We ran TASK on r2SCAN geometries on MgZnO<sub>2</sub> (Pmc21) with 12.5% of the Zn sites occupied by Ge (2.6×10²¹ cm⁻³) (ordered alloy, periodic array of neutral dopants, at the undoped r2SCAN lattice, site symmetry m, no spin-orbit coupling) (remark: not checked against measurements; the host is distorted throughout the cell; another form is close in energy, and other methods may prefer it) and found that its centroid of the Ge p resonance in the conduction band relative to E<sub>VBM</sub> is 6.42 eV, its bottom of the Ge p level in the conduction band (above the valence band edge) is 6.05 eV, its top of the Ge p level in the conduction band above the valence band edge is 7.36 eV, its electron occupancy of the resonant Ge p level in the conduction band is 0.0 % and its share on Ge of the Ge p level in the conduction band is 31 %.